Simulation summary

Hf2ZrB6 (hafnium zirconium boride) (P6/mmm) | r²SCAN | B_0 252 GPa
Zr4TiC5 (zirconium titanium carbide) (R-3m) | r²SCAN | B_0 234 GPa
Ti2Ge3N (P63/mmc) | PBEsol | B_0 110 GPa
Au1 Cs1 Cu4 P2 Pd1 (P4/mmm) | r²SCAN | B_0 51 GPa
Ga2 S1 Se1 (R3m) | r²SCAN | B_0 24 GPa
beta-gallium oxide | r²SCAN | B_0 182 GPa [experiment: bulk modulus 202 GPa (β)]
Ba-Rh-Al compound Ba2Rh2Al (Immm) | r²SCAN | B_0 45 GPa
Pr2 Se2 Te1 (I-42d) | r²SCAN+rVV10 | B_0 60 GPa
Ir1 Os1 S1 Sb1 Se1 Te1 (P21) | r²SCAN+rVV10 | B_0 157 GPa
RhInSn (Fmmm) | r²SCAN | B_0 109 GPa
F2 Hf6 O11 (P-1) | r²SCAN | B_0 132 GPa
Y2AlSi (yttrium aluminum silicide) (Amm2) | r²SCAN | B_0 79 GPa
Li2MgCl4 (lithium magnesium chloride) (Fd-3m) | r²SCAN+rVV10 | B_0 36 GPa
Ba3 O1 Te2 (Pnma) | r²SCAN+rVV10 | B_0 33 GPa
Ge1 S8 Sc2 Zr2 (C2/m) | r²SCAN | B_0 44 GPa
erbium monosilicide (Cmcm) | r²SCAN | B_0 100 GPa
half-Heusler LiMgSb | r²SCAN+rVV10 | B_0 41 GPa
ReIrSi2 (P21) | r²SCAN | B_0 205 GPa
titanium dioxide (Pbca) | r²SCAN | B_0 206 GPa [experiment: TiO2 (rutile, P42/mnm): bulk modulus 210.6 GPa (298 K, Reuss value from single-crystal elastic constants)]
ZnTi4Se8I (R3m) | r²SCAN+rVV10 | B_0 18 GPa
B1 Cu1 Hf2 Te2 (P3m1) | r²SCAN | B_0 100 GPa
Cs1 H2 Rb1 S1 Se1 (Pm) | r²SCAN+rVV10 | B_0 12 GPa
Mo5As4 (molybdenum arsenide) (I4/m) | r²SCAN | B_0 162 GPa
Cu5Ta4O12 (copper tantalum oxide) (C2/m) | r²SCAN | B_0 126 GPa